RPBE run on isolated Zn adatom at the A step of stepped Pd(111) (square microfacet) (remark: the same calculation in r2SCAN+rVV10 missed its lab check on barriers; the slab's magnetism may be an artefact) finished: terrace hopping barrier, upper terrace = 0.107 eV, barrier to adatom hopping along the ascending step edge, on the lower terrace side = 0.389 eV, step-down diffusion barrier via the hopping mechanism, relative to the upper-edge site = 0.274 eV, ES barrier for descent by hopping, E_saddle(step) − E_saddle(terrace) = 0.196 eV, Ea for step descent by exchange (initial state at the upper step edge) = 0.356 eV, Schwoebel barrier for exchange at the step edge (descent saddle less terrace saddle) = 0.279 eV